ωB97X-D3(BJ) gives gaseous IrF3Cl (name: chlorotrifluoroiridium) a highest Hirshfeld spin population among the fluorine atoms of 0.21 and an unpaired spin population on chlorine from Hirshfeld analysis of 0.31. ωB97X-D3(BJ) gives gaseous TaF4Cl⁻ (doublet, anion of: chlorotetrafluorotantalum) a highest Hirshfeld spin population among the fluorine atoms of 0.06 and an unpaired spin population on chlorine from Hirshfeld analysis of 0.07.